DFT (PBEsol) predicts that the band of the antisymmetric C-H stretch of CH3 bonded to Si (6 modes per cell) at the reacting site before the step O-SiMe3* + [AlMe2(OiPr)]2 → O-Al2Me3(OiPr)2* + SiMe4 (earlier: SiMe3(NMe2) binds at O-H and loses NMe2 as HNMe2) on α-cristobalite SiO<sub>2</sub>(101) with a single-silanol density of 4.9 nm⁻² (A<sub>cell</sub> = 1.6 nm²) (remark: such values missed their lab check in r2SCAN+rVV10) has an intensity-weighted band centre (harmonic) of 3036 cm^-1.